## TiVW in P4/nmm
PBEsol results
density of states within about 0.2 eV of the Fermi level: 1.459 states/eV per atom
shear modulus (Hill average): 42.61 GPa
Young's modulus (Hill average): 118.5 GPa
elastic constant C11: 296.6 GPa
elastic constant C12: 130.1 GPa
elastic constant C13: 133.6 GPa

## VRuIrPt in Pmmm, in the VFeIrPt lattice
r2SCAN results
density of states within about 0.2 eV of the Fermi level: 0.555 states/eV per atom
mean Fermi velocity: 4.812 10⁵ m/s

## ScCo3C in Pm-3m, in the ScRh3C lattice
PBEsol results
density of states within about 0.2 eV of the Fermi level: 0.825 states/eV per atom
spin polarisation near the Fermi level: 3.56 %
largest spin moment on one atom: 0.982 μB

## Pt3B2 in R-3c
PBEsol+SOC results
density of states within about 0.2 eV of the Fermi level: 0.145 states/eV per atom

## HgCu4 in I4/m, +2% uniaxial strain along [110]
SG4 results
density of states within about 0.2 eV of the Fermi level: 0.287 states/eV per atom
energy relative to the unstrained cell: 1.188 meV/atom
uniaxial stress, positive in tension: 1.538 GPa

## Mg2ScCu3 in P4/mmm, in the Mg2ScPd3 lattice
vdW-DF-cx results
density of states within about 0.2 eV of the Fermi level: 0.424 states/eV per atom

## WCu3 in P63/mmc
vdW-DF3-opt2 results
density of states within about 0.2 eV of the Fermi level: 0.665 states/eV per atom

## Sb2Al3As5 in I-4m2, at 3 GPa
LDA results
density of states within about 0.2 eV of the Fermi level: 0.161 states/eV per atom